Calculated properties

Calculations on In substituting for Ca (11-fold site) in Ca3SiO (space group Imma) (1 in 18) with r²SCAN+D4 yield a largest on-site spin moment of 0.109 Bohr magnetons.